When tetrakis(dimethylamido)hafnium adsorbed on a full inhibitor layer of (dimethylamino)trimethylsilane (bound by SiMe3(NMe2) → SiC5H14N* + ½ H2; 1.8 per nm²), less one molecule per cell, on clean (111) facet of Pt (lateral cell area: 1.67 nm²) is calculated with r2SCAN+rVV10, the minimum interatomic distance between N of the adsorbed molecule and Pt of the substrate surface is 2.10 Å, the minimum interatomic distance between Hf of the adsorbed molecule and Pt of the substrate surface is 2.73 Å, the height of the precursor's Hf relative to the undisturbed layer's topmost non-H atom is -2.4 Å and the sum of the Bader net atomic charges over the adsorbed molecule is 0.53 e.